Simulation summary

## Ba2SrNa (P4mm), using the Ba2SrCa cell parameters
r²SCAN results
ρ_ph(300 K) in the ab plane: 56.15 μΩ·cm
c-axis ρ_e-ph at 300 K: 87.74 μΩ·cm
total EPC strength λ: 0.420
electron mean free path λ (300 K): 5.538 nm

## Sn2CGe (P-4m2)
r²SCAN results
DOS near E_F (about ±0.2 eV): 0.044 states/eV per atom

## Rb2LiSb (Cmcm)
HSEsol results
V/N: 38.1 Å3/atom

## Cr2Mn3Al (P4/mmm)
GGA-PBEsol results
remark: without LO-TO splitting
top zone-centre optical mode: 377 cm-1

## Nb4B2SnO (P-6m2)
GGA-PBEsol results
bulk elastic modulus: 189 GPa

## SrPd3PtAg (R3m)
r²SCAN results
theoretical density: 10.65 g/cm^3
mean nearest-neighbor separation: 2.839 Å
a-axis lattice constant: 5.398 Å
c-axis lattice parameter: 13.15 Å
mean Pd–neighbor distance (6 nearest neighbors): 2.696 Å
mean Pt–neighbor distance (6 nearest neighbors): 2.690 Å

## KTlBa2Br6 (R3)
r²SCAN results
a-axis lattice constant: 8.338 Å
c-axis lattice parameter: 21.38 Å
theoretical density: 3.860 g/cm^3
mean nearest-neighbor separation: 3.225 Å

## BaNiZn (P-6m2)
HSEsol results
DOS near E_F (about ±0.2 eV): 0.437 states/eV per atom
Fermi velocity averaged over the Fermi surface: 4.723 10⁵ m/s